| Crystal | Space group | Case | Method | Result |
|---|---|---|---|---|
| rhombohedral strontium tin sulfide (SrSn3S4) | R3m, no. 160 | carriers: holes | PBEsol, with HSE06's band energies | hole mobility from full matrix elements, along the best axis 180 cm²/(V s); hole mobility in the basal plane, where the crystal is tetragonal, trigonal or hexagonal 150 cm²/(V s); hole mobility along c, where the crystal is tetragonal, trigonal or hexagonal 180 cm²/(V s); weighted hole mobility, the mobility times the density-of-states mass to the power 3/2 33 cm²/(V s); momentum relaxation time of holes 31 fs; size of the Seebeck coefficient with 10¹⁸ holes per cm³, by that model 330 μV/K |
| BiNbO4 | P-1 | (10-2) surface | r²SCAN | surface energy 0.7 J/m2 |
| tetragonal ordered AgIn0.5Ga0.5S2 | I-4, no. 82 | - | r²SCAN | lattice thermal conductivity along a at 300 K by the Boltzmann equation in r2SCAN 0.87 W/(m K); lattice thermal conductivity along b at 300 K by the Boltzmann equation in r2SCAN 0.87 W/(m K); lattice thermal conductivity along c at 300 K by the Boltzmann equation in r2SCAN 0.79 W/(m K); free path beyond which half of the heat is carried at 300 K by the Boltzmann equation in r2SCAN 17.8 nm; mean lattice thermal conductivity with one isotope of each element at 300 K by the Boltzmann equation in r2SCAN 0.84 W/(m K); share of the heat-carrying phonons' scattering that is by four-phonon collisions at 300 K by the Boltzmann equation in r2SCAN 33.4 % |
| monoclinic CaSr2Ge2N2 | P21/m, no. 11 | - | r²SCAN | volume 21 Å³/atom |
| orthorhombic RbHSeO4 | P212121, no. 19 | - | BSE on r²SCAN | linear dichroism of the O K edge 2.93 Mb; depth of the O K edge's first peak under the conduction band by the Bethe-Salpeter equation 3.7 eV |
| monoclinic sodium magnesium tin sulfide (Na2MgSnS4) | C2, no. 5 | - | r²SCAN+rVV10 | volume 23 Å³/atom |
| Co4N | Pm-3m | - | r²SCAN | volume 10 Å³/atom |
| chalcopyrite MgSiAs2 | I-42d | - | r²SCAN's bands fitted to HSE06's (with spin-orbit coupling) | band gap of the bands used, in HSE06 with spin-orbit coupling 1.76 eV |
| rhombohedral lithium tin arsenide (LiSnAs) | R-3m, no. 166 | - | r²SCAN+rVV10 | density 5.06 g/cm³; energy above competing phases -1 meV/atom; cohesive energy 3.14 eV/atom; states at Fermi level 0.04 per eV per atom |
| hexagonal Sr4PdCu3 intermetallic | P-6m2, no. 187 | - | r²SCAN | theoretical band gap 0.0 eV |
| hexagonal Sc3Ni2In3 intermetallic | P-62m, no. 189 | (11-21) surface, non-spin-polarized | r²SCAN | surface energy 1.2 J/m2 |
| rhombohedral Bi2GeTe4 | R-3m, no. 166 | - | strained cells' levels (r²SCAN, without spin-orbit coupling) | electrons' deformation potential 3.3 eV |